Simulation summary

compound; symmetry; case; method; remark; result
GeO2; -; Li migration by the interstitial mechanism, α-quartz, charge +1; RPA+ on HSE06's orbitals; this method missed its lab check; migration barrier (along [0 0 1]) 0.19 eV
HfSiO4; -; Au migration by the interstitial mechanism, zircon-type, charge +1; RPA+ on HSE06's orbitals; this method missed its lab check; migration barrier (along [0 0 1]) 0.12 eV
BAs; F-43m; Hf migration by the interstitial mechanism, zinc-blende, charge +2; HSE06 hybrid DFT; -; migration barrier (in all three dimensions) 2.42 eV
bixbyite In2O3; -; interstitial copper diffusion, doubly positive, unpaired electrons: 1; RPA+ on r2SCAN's orbitals; this method missed its lab check; migration barrier (in all three dimensions) 0.40 eV